Calculated properties

HfPdCu(110) surface (space group I4mm), thickness t = 11.9 Å; r²SCAN+SOC (remark: doubtful: it includes the strain energy of another functional's geometry); surface energy 1.7 J/m2
BaPd2GaSb (space group P4/nmm), (100) surface, 9.3 Å film; LDA (remark: doubtful: it includes the strain energy of another functional's geometry); surface energy 1.0 J/m2
KAsF6(010) surface (space group C2/m), thickness t = 11.5 Å; WC (remark: doubtful: it includes the strain energy of another functional's geometry); surface energy 0.0 J/m2
Ag4Cu5(001) surface (space group P-1), thickness t = 11.6 Å; PBEsol; surface energy 1.3 J/m2
NbPd2(110) surface (space group I4/mmm), thickness t = 11.8 Å; SevenNet-l3i5 (machine-learned potential); surface energy 1.2 J/m2
fluorite PaO2(311) surface, thickness t = 8.1 Å; HSE06 (remark: doubtful: it includes the strain energy of another functional's geometry); surface energy 1.7 J/m2
Hf2Zn(100) surface (space group I4/mmm), thickness t = 8.0 Å; HSE06 (remark: doubtful: it includes the strain energy of another functional's geometry); surface energy 2.1 J/m2
YTaO4(100) surface (space group Pmn21), thickness t = 10.6 Å; r²SCAN+SOC (remark: doubtful: the cells may differ in a second way, such as a distortion that only some of them made, so their differences needn't come from the stated change); surface energy 0.8 J/m2
MgScHf(100) surface (space group P4/nmm), thickness t = 9.5 Å; BEEF-vdW (remark: doubtful: it includes the strain energy of another functional's geometry); surface energy 1.4 J/m2
SrAu2Zn2(100) surface (space group I4/mmm), thickness t = 4.2 Å; PBEsol+D3(BJ) (remark: doubtful: it includes the strain energy of another functional's geometry); surface energy 1.4 J/m2
Nb2Mo2CN3(110) surface (space group P2/m), thickness t = 5.1 Å; r2SCAN; surface energy 2.4 J/m2
Nb4GeSe8 (space group F-43m), (001) surface, 5.2 Å film; r²SCAN+SOC (remark: doubtful: it includes the strain energy of another functional's geometry); surface energy 0.3 J/m2
HfMoN2(100) surface (space group Pnma), thickness t = 10.9 Å; PET-OMat-S (machine-learned potential); surface energy 2.7 J/m2
rock-salt ScSe(110) surface (space group Fm-3m), thickness t = 9.5 Å; HSE06 (remark: doubtful: it includes the strain energy of another functional's geometry); surface energy 0.8 J/m2
Cd4HgS4Se(100) surface (space group Imm2), thickness t = 8.3 Å; PET-MAD-S 1.6 (machine-learned potential); surface energy 0.4 J/m2
Sn2GeSiO8(010) surface (space group Imm2), thickness t = 9.7 Å; r2SCAN; surface energy 1.1 J/m2
Hf2ZrTaSi2(110) surface (space group Fmm2), thickness t = 8.9 Å; SOGGA (remark: doubtful: it includes the strain energy of another functional's geometry); surface energy 2.6 J/m2
CaMg2Zn9(100) surface (space group C2/m), thickness t = 12.7 Å; BEEF-vdW (remark: doubtful: it includes the strain energy of another functional's geometry); surface energy 0.8 J/m2
InGa5N6(100) surface (space group C2), thickness t = 9.7 Å; HSE06; surface energy 1.8 J/m2
Sc2RuZn2(110) surface (space group I4/mmm), thickness t = 9.1 Å; PBEsol; surface energy 1.5 J/m2
La3PSe2(001) surface (space group Immm), thickness t = 6.4 Å; PET-OMat-S (machine-learned potential); surface energy 0.7 J/m2
Li2O(001) surface (space group P42/mnm), thickness t = 10.7 Å; rigid-ion Morse (force field); surface energy 1.0 J/m2
Mg4La2PtCu(010) surface (space group Amm2), thickness t = 8.7 Å; PET-OMAD-S (machine-learned potential); surface energy 0.8 J/m2
In2S2Se(001) surface (space group C2/c), thickness t = 6.0 Å; LDA (remark: doubtful: it includes the strain energy of another functional's geometry); surface energy 0.4 J/m2